{"formula": "vapor-phase conversion of ZrF4 and Zn(C2H5)2 into Zr(C2H5)F3 and Zn(C2H5)F by exchange of ligands", "xc": "CCSD(T)//ωB97X-D3(BJ)", "remark": "not checked against measurements", "reaction enthalpy ΔHr (298 K) [kJ mol⁻¹]": 109.2}
{"formula": "low-density a-InGaZnO4 model with ρ = 5.53 g·cm⁻³", "case": "O vacancy holding one H (charge 0; as H on metal; the missing O was bonded to 4 In; nearest metals In at 2.1 Å, In at 2.2 Å, In at 2.6 Å, In at 2.7 Å and Ga at 3.6 Å)", "xc": "HSE06 on r2SCAN geometries", "remark": "not checked against measurements; a learned potential made the glass; this form is never the stable one in HSE06", "RMS field spread σB of the whole In, Ga and H EPR hyperfine pattern about its center of gravity [mT]": 302.3, "standard deviation of the complete electron paramagnetic resonance line shape from hyperfine coupling to all indium, gallium and hydrogen nuclei but the single largest contributor [mT]": 66.7, "normalized participation ratio of the spin density (~170-atom cell)": 0.038}
{"formula": "OH⁻-induced Si–Si cleavage of SiH(SiH3)(OH)-SiH3 in water (cluster model for Si)", "case": "explicit solvation by 3 further H2O, 1 mol dm⁻³ etchant, by an associative mechanism", "xc": "r2SCAN-D4/SMD//B3LYP-D4", "remark": "this method missed its lab check", "activation free energy at 25 °C (largest rise from the reactants or any earlier minimum) [kJ mol⁻¹]": 53.7, "lg(k/s⁻¹) per bond from Eyring theory at 25 °C and c(etchant) = 1 mol/L": 3.4}
{"formula": "clean Ru(0001)", "case": "O atom (in C5O5W; bonded to C; one of 3 alike) of reacted W(CO)6 (split into C5O5W (on Ru) and CO (on Ru)), surface coverage 0.99 nm⁻²", "xc": "r2SCAN ΔSCF on r2SCAN+rVV10 geometries", "remark": "its lab check passed, but had no case like this; other products may be lower", "O 1s binding energy (referenced to the Fermi level, calibrated to one measured line) [eV]": 532.05}
{"formula": "monoclinic ZrO2(010) slab contacted on both sides by TiN(001), with a surplus of 5.5 O atoms nm⁻²", "case": "H on O's site (2.0 Å into the monoclinic ZrO2(010) from the electrode's outer plane; nearest its centre are H at 0.0 Å, O at 1.0 Å and O at 1.4 Å) in a stack", "xc": "PBEsol on r2SCAN geometries", "remark": "atoms' shifts narrowly missed their lab check; one small model of the interface; includes a wider rearrangement of the stack; atoms move off their sites", "defect-induced initial-state O 1s core-level shift for one atom 1.0 Å from the defect center [eV]": 0.37, "defect-induced initial-state O 1s core-level shift for one atom 1.4 Å from the defect center [eV]": -0.32, "defect-induced initial-state Ti 2p core-level shift for one atom 2.4 Å from the defect center [eV]": -0.59, "defect-induced initial-state Zr 3d core-level shift for one atom 2.5 Å from the defect center [eV]": 0.05, "defect-induced initial-state N 1s core-level shift for one atom 2.6 Å from the defect center [eV]": 0.03, "defect-induced initial-state O 1s core-level shift for one atom 2.6 Å from the defect center [eV]": 0.12}
{"formula": "B at the Σ11 (113)[1-10] symmetric tilt grain boundary of fcc Rh", "case": "solute concentration at the boundary of 1 atom/0.84 nm²", "xc": "DFT (PBEsol)", "remark": "only its sign in r2SCAN was checked against measurements", "Rice-Wang change in work of separation per solute atom, solute at its most stable site on either fracture surface (negative if embrittling) [eV]": -0.03}
{"formula": "polar o-phase (Pca21) HfO2 (001) film with 8 layers of metal ions and vacuum on both sides", "case": "polarization along c, per 26 Å² cell: 2 H2O on each side, 1 H⁺ removed from the positive side and added to the negative side", "xc": "r2SCAN+rVV10", "remark": "not checked against measurements", "mean bond length in cation plane 1 from the P+ surface [Å]": 2.128, "mean bond length in cation plane 2 from the P+ surface [Å]": 2.132, "mean bond length in cation plane 3 from the P+ surface [Å]": 2.131, "mean bond length in cation plane 4 from the P+ surface [Å]": 2.131, "mean bond length in cation plane 5 from the P+ surface [Å]": 2.131, "mean bond length in cation plane 6 from the P+ surface [Å]": 2.130}
{"formula": "subsurface interstitial C under the Al-terminated RuAl(100) surface", "case": "1.4 C atoms/nm², most stable site up to 2.15 Å deep", "xc": "rev-vdW-DF2", "lowest of three vibrational eigenfrequencies with only the C atom free to move [1/cm]": 599, "middle of three vibrational eigenfrequencies with only the C atom free to move [1/cm]": 601, "frozen-host frequency of the hardest of the three vibrational modes of the carbon atom [1/cm]": 640}
{"formula": "gaseous Ge(SH)3⁻", "case": "singlet, anion of: tris(sulfanyl)germanium", "xc": "ωB97X-D3(BJ)", "ZPVE [eV]": 0.755, "lowest harmonic vibrational frequency [1/cm]": 116, "max. harmonic vib. freq. [1/cm]": 2744}
{"formula": "Co (single atom) / pristine free-standing graphene", "case": "where the adatom comes to rest", "xc": "r2SCAN+rVV10", "remark": "this method missed its lab check", "distance of the atom from the monolayer mid-plane [Å]": 1.80}
{"formula": "H-terminated AlN(000-1)", "case": "reaction Mg(C5H5)2(g) + H* → MgC5H5* + C5H6(g) (exchange with a surface group; the molecule's C atom bonds to the surface group's H atom, and the rest of the molecule stays on the surface) at a surface N atom, fractional H surface coverage 0.75, slab supercell with 1.00 nm² surface area per side", "xc": "rev-vdW-DF2//r2SCAN+rVV10", "remark": "not checked against measurements; includes a rearrangement after desorption", "desorption energy of the volatile product [eV]": -0.44}
{"formula": "NH3 adsorbed on the Si-terminated (10-11) surface of hexagonal MoSi2", "xc": "rev-vdW-DF2", "nearest surface Si distance from adsorbate N [Å]": 1.99, "nitrogen–hydrogen bond length in the adsorbate [Å]": 1.03}
{"formula": "wurtzite GaN", "sg": "P63mc", "case": "Ni on Ga's site, charge 0, spin 3/2, about C3v symmetry, nucleus: Ga with 4 N at 1.94 to 1.96 Å, 3.17 Å from the atom with the most spin, mean of 3 alike, the higher in isotropic coupling's size of 2 such", "xc": "HSE06 hybrid DFT", "remark": "the isotropic part lacks core polarization", "Fermi contact term for ⁶⁹Ga [MHz]": -3.98, "⁶⁹Ga anisotropic hyperfine parameter b (A∥ = a + 2b) [MHz]": 1.00}
{"formula": "SiCl2(ads) → SiCl(ads) + Cl(ads) on Si-terminated TaSi2(10-12)", "xc": "optB88-vdW//rev-vdW-DF2", "remark": "the same calculation in rev-vdW-DF2 missed its lab check; the saddle is mainly another motion than the bond's breaking", "transition-state energy relative to the adsorbed reactant [eV]": 0.32, "ETS − E(gas-phase reactant) [eV]": -1.65}
{"formula": "isolated slab of 6 cation layers cleaved from bulk brookite TiO2 parallel to (001)", "case": "HF adsorbed on both surfaces at 5 per 50 Å² each, indexed to lattice parameters 9.2, 5.4 and 5.1 Å", "xc": "one-shot HSE06 on r2SCAN+rVV10 orbitals and geometries", "remark": "not checked against measurements; these methods wrongly put other TiO2 phases below rutile", "energy relative to bulk rutile (P42/mnm) and isolated HF at 0 K [meV per cation]": -307.0, "energy of the parent bulk crystal relative to bulk rutile (P42/mnm) [meV per cation]": -42.7}
{"formula": "SiCl4 adsorbed on α-cristobalite SiO2(101) with 4.9 NH2 per nm²", "case": "coverage 0.61 per nm², intact", "xc": "RPBE-D3//r2SCAN+rVV10", "remark": "not checked against measurements; the surface is metastable, as it has a lower form", "binding energy to the surface (negative if bound) [eV]": -0.41}
{"formula": "gaseous Hf(MeCp)2Me(OMe)⁺", "case": "doublet, cation of: methoxo(methyl)bis(methylcyclopentadienyl)hafnium", "xc": "ωB97X-D3(BJ)", "MeCp-Hf-MeCp angle [degrees]": 132, "smallest MeCp-Hf-O angle [degrees]": 110, "largest MeCp-Hf-O angle [degrees]": 111}
{"formula": "wurtzite AlN with Mg on 12.5% of the cation sites and Zr on 12.5% of the cation sites", "case": "stress-free, one quasi-random Al36Mg6Zr6N48 cell", "xc": "DFT (PBEsol)", "longitudinal sound velocity v33^D [km s⁻¹]": 8.79}
{"formula": "the reaction cyclo[CH(SiH)CHCHCHCH]* → cyclo[CH(Si)CHCHCHCH]* + H* on Ni-terminated δ-Ni2Si(100) (axes b < a < c)", "xc": "rev-vdW-DF2", "remark": "not checked against measurements", "reaction energy relative to isolated adsorbed species, without coadsorbate interactions [eV]": -0.16}
{"formula": "the reaction SiHOH* → OH* + SiH* on Mo(321)", "xc": "RPBE//rev-vdW-DF2", "remark": "not checked against measurements", "reaction energy relative to isolated adsorbed species, without coadsorbate interactions [eV]": -0.66}
{"formula": "the aqueous half-reaction [VOF2(OH)(H2O)2] + e⁻ ⇌ [VOF2(OH)(H2O)]⁻ + H2O", "xc": "ωB97M-V/SMD//B3LYP-D4 with 12 explicit outer waters", "remark": "the method's mean absolute error on like measurements is 0.19 V; a species may have a lower form", "standard reduction potential vs. SHE [V]": 1.10}
{"formula": "bare Pt(111)", "case": "H2O adsorbed on a full inhibitor layer of (dimethylamino)trimethylsilane (bound by SiMe3(NMe2) → SiC5H14N* + ½ H2; 1.8 per nm²), 1.67 nm² cell", "xc": "transition-state theory on rev-vdW-DF2//r2SCAN+rVV10", "remark": "r2SCAN+rVV10 missed its lab check on layers' densities and losses", "Arrhenius Ea for molecular desorption at 250 °C [eV]": 0.21, "common logarithm of k_des in s⁻¹ for the molecularly adsorbed species leaving intact at 150 °C": 12.4, "common logarithm of k_des in s⁻¹ for the molecularly adsorbed species leaving intact at 250 °C": 12.9}
{"formula": "bixbyite indium sesquioxide", "sg": "No. 206", "case": "Cu-for-In substitution (Cu_In), charge +1, spin 3/2, on the In site with 6 O at a mean 2.18 Å, about C1 symmetry, nucleus: O with 1 Cu at 2.07 Å and 3 In at 2.18 to 2.26 Å, 2.07 Å from the atom with the most spin", "xc": "HSE06 hybrid DFT", "remark": "the ground state is unsure", "site-projected net spin of p character (PAW sphere) [electrons]": 0.199}
{"formula": "amorphous Ga-Zn oxide (Ga:Zn = 1:5)", "case": "Zn atom (neighbours O at 1.92, 1.96 and 1.98 Å; nearest metal Zn at 2.64 Å; 2.08 Å from the defect) at an O vacancy (charge +1; the missing O was bonded to 4 Zn; nearest metals Zn at 1.7 Å, Zn at 1.9 Å, Zn at 2.1 Å, Zn at 2.5 Å and Zn at 3.4 Å)", "xc": "LAK on r2SCAN geometries", "remark": "not checked against measurements; a learned potential made the glass; the isotropic part lacks core polarization; this form is never the stable one in HSE06", "A_iso(⁶⁷Zn) [MHz]": 118, "principal ⁶⁷Zn hyperfine coupling constant of smallest magnitude [MHz]": 107, "principal ⁶⁷Zn hyperfine coupling constant of intermediate magnitude [MHz]": 111, "⁶⁷Zn hyperfine tensor eigenvalue of greatest magnitude [MHz]": 136}
{"formula": "H2O adsorbed at the bare (100) face of cubic TaN, distorted", "case": "not dissociated, surface concentration 0.65E14 cm-2", "xc": "r2SCAN+rVV10", "remark": "the thin slab distorts; the surface is metastable, as it has a lower form; at best metastable, as a reacted form is lower in r2SCAN+rVV10", "minimum O-Ta distance between adsorbate O and surface Ta [Å]": 2.26, "largest change in O-H bond length on adsorption [Å]": 0.019}
{"formula": "H3SiO4⁻ binding to [Sc(H2O)7]³⁺ in water to give [Sc(H3SiO4)(H2O)5]²⁺ with release of 2 H2O", "case": "ligand, in any protonation state: silicate", "xc": "ωB97M-V/SMD//B3LYP-D4 with 12 explicit outer waters", "remark": "this method missed its lab check; the method's mean absolute error on like measurements is 1.8 log units", "decadic logarithm of the complexation constant at 25 °C": 7.5, "ΔG°_rxn(25 °C) [kJ mol⁻¹]": -42.9}
{"formula": "the gas-phase dissociative ionization e⁻ + HfCl(OMe)3 → Hf(OMe)3⁺ + Cl + 2 e⁻", "xc": "r2SCAN-D4//ωB97X-D3(BJ)", "remark": "not checked against measurements", "0 K thermochemical limit for the reaction [eV]": 11.37}
{"formula": "HfO2 in the tetragonal P42/nmc structure with Be replacing 3.12% of the cations, charge-balanced by vacancies on 1.56% of the O sites", "case": "on a (001) polar-phase template at 0% epitaxial strain, in its own energetically favored orientation, one Hf31BeO63 quasirandom configuration", "xc": "r2SCAN+rVV10", "remark": "the tetragonal cell is distorted, and is tetragonal only on average", "average Bader charge per Be atom [e]": 1.77, "average Bader charge per Hf atom [e]": 2.73, "average Bader charge per O atom [e]": -1.37}
{"formula": "SiMe2(NMe2)2 adsorbed on 4H-SiC(0001), with one OH on each top Si atom", "case": "coverage 1.02 per nm², intact", "xc": "rev-vdW-DF2//r2SCAN+rVV10", "remark": "not checked against measurements; an idealized termination", "binding energy to the surface (negative if bound) [eV]": -0.51}
{"formula": "gaseous SnEt3", "case": "name: triethyltin", "xc": "ωB97M-V//ωB97X-D3(BJ)", "energy change of the cation on relaxation from the neutral geometry [eV]": -0.87, "energy of the optimised anion relative to the vertically formed anion [eV]": -0.54}
{"formula": "gas-phase ion-pair formation e⁻ + n-C3F7OCH3 → CH3OCF2CFCF3⁺ (rearranged) + F⁻ + e⁻", "case": "parent molecule: heptafluoropropyl methyl ether", "xc": "r2SCAN-D4//ωB97X-D3(BJ)", "remark": "not checked against measurements", "0 K thermochemical limit for the reaction [eV]": 9.22}
{"formula": "clean Cu(111)", "case": "reaction AcOH → OAc* + H* (by O-H scission; AcOH = acetic acid), 10 Pa gas pressure, 0.88 nm² cell", "xc": "transition-state theory on rev-vdW-DF2//r2SCAN+rVV10", "remark": "this method missed its lab check on sticking probabilities; assumes that the H is carried off", "log10(net TOF / s⁻¹) at 150 °C, without competing reactions": -0.2, "log10(net TOF / s⁻¹) at 250 °C, without competing reactions": 0.0, "log10(net TOF / s⁻¹) at 350 °C, without competing reactions": 0.2, "log10(net TOF / s⁻¹) at 450 °C, without competing reactions": 0.4}